Calculated properties

## aqueous oxidation of the Si-H bond of SiH(NH₂)₂-H (a cluster model of hydrogen-rich nitride or polysilazane) by HO₂⁻, microsolvated by 3 additional H2O, c(etchant) = 1 mol/L, oxidation in multiple steps
ωB97M-V/SMD//B3LYP-D4 results
remark: this method missed its lab check; probably overstates the barrier, as another protonated group would leave first; probably too high, as this functional overestimates saddles with a long O-O bond
gas-phase electronic contribution to the activation free energy at 25 °C: 59.3 kJ/mol
solvation contribution to the Gibbs free energy of activation (implicit solvent, 25 °C): 24.8 kJ/mol
ZPE contribution to ΔG‡ at 25 °C: -10.4 kJ/mol
thermal enthalpy correction to ΔG‡ (excluding ZPE) at 25 °C: 0.7 kJ/mol
−TΔ‡S (25 °C): -1.0 kJ/mol

## CaF₂(111) surface, reaction CaH* + F* + SiH4(g) → CaH2* + SiH3F(g) at a top Ca atom (originally bonded to 7 F), simulation cell with a 1.52 nm² cross-section parallel to the surface
HSE06-D3(BJ)//r2SCAN+rVV10 results
remark: not checked against measurements
ligand uptake energy (negative = exothermic): 1.33 eV